WMoS3Se (space group P-6m2, hexagonal), substitutional vanadium on the tungsten site (site 2 of 2), 1 in 6
functional: PBEsol0
theoretical largest spacing between adjacent energy levels near the Fermi level: 0.477 eV
theoretical energy of the lowest unoccupied state relative to the highest occupied state: 0.000 eV

In2AlAs3 (space group P63mc)
functional: HSEsol
theoretical largest spacing between adjacent energy levels near the Fermi level: 0.905 eV
theoretical energy of the lowest unoccupied state relative to the highest occupied state: 0.905 eV

ZrGe2N4 (space group R3m, rhombohedral), substitutional gallium on the germanium site (3-fold site), 1 in 8
functional: PBEsol
remark: doubtful: the moment doesn't fit the electron count, so bands are partly filled on this k-mesh
theoretical largest spacing between adjacent energy levels near the Fermi level: 1.357 eV
theoretical energy of the lowest unoccupied state relative to the highest occupied state: 0.000 eV

Cd5HgSe4Te2 (space group Cm, monoclinic), substitutional bismuth on the tellurium site (next to 3 Cd and 1 Hg), 1 in 6
functional: HSE06
theoretical largest spacing between adjacent energy levels near the Fermi level: 0.260 eV
theoretical energy of the lowest unoccupied state relative to the highest occupied state: 0.000 eV